Calculated properties

| Crystal | Space group | Case | Functional | Remark | Result | measured |
|---|---|---|---|---|---|---|
| C2SiTi | P3m1 | P = 3 GPa | PBEsol | - | calculated band gap 1.03 eV | - |
| C6Mo3Si2Ti | P3m1 | uniaxial [0001] strain of -1.5% | r2SCAN-L | - | density of states within about 0.4 eV of the Fermi level 0.450 states/eV per atom; energy relative to the unstrained cell 2.649 meV/atom; uniaxial stress, positive in tension -4.630 GPa | - |
| InLiPtTi | F-43m | - | r2SCAN | - | volume 15.8 Å³ per atom | - |
| Ba3SSe2 | Immm | - | LDA+SOC | - | calculated smallest direct gap 1.835 eV | - |
| BGa4P5 | R3m | - | MS1 | - | formation energy -0.29 eV per atom | - |
| Ba2N2Ni | Fmmm | - | AK13 | - | calculated band gap 1.14 eV | - |
| BeCd3S4 | P-43m | - | PET-OMat-S (machine-learned potential) | - | mean lattice thermal conductivity at 300 K 6.948 W/(m K); mean lattice thermal conductivity at 300 K with a single isotope of each element 7.177 W/(m K) | - |
| Cu2NaSe2Tl | P-3m1 | - | PBEsol | - | lowest optical phonon at the zone centre (negative if imaginary) 42.84 cm⁻¹ | - |
| Zr3Zn2In | P4/mmm | - | r2SCAN+D3(BJ) | - | density of states within about 0.4 eV of the Fermi level 0.765 states/eV per atom | - |
| NbO2 | Pa-3 | - | MS-PBEl | - | density of states within about 0.4 eV of the Fermi level 0.779 states/eV per atom | - |
| Ga2LuPd2 | I4/mmm | - | WC | - | density of states within about 0.2 eV of the Fermi level 0.605 states/eV per atom | - |
| CaCdHN | P63mc | - | PBEsol | - | elastic constant C13 36.97 GPa; elastic constant C33 83.51 GPa; elastic constant C44 34.98 GPa; Poisson's ratio (Hill average) 0.237; longitudinal speed of sound in a polycrystal 5.050 km/s; transverse speed of sound in a polycrystal 2.965 km/s | - |
| Cs2KMoBrF5 | I4mm | +1.5% biaxial strain in the (001) plane | r2SCAN+D3(BJ)-ATM | - | volume 23.7 Å³ per atom | - |
| BiO2 | C2/c | - | HSE06 | doubtful: this method may have relaxed the cell to another structure than the given one | calculated band gap 2.54 eV | optical gap 2.0 eV (monoclinic, powder, UV-Vis diffuse reflectance) |
| Hf2S3Se5Sn2 | Cm | - | LDA | doubtful: it includes the strain energy of another functional's geometry | formation energy -0.93 eV per atom | - |
| P4V | C2/c | - | PET-OMat-S (machine-learned potential) | without LO-TO splitting | highest zone-center phonon 466 cm⁻¹ | - |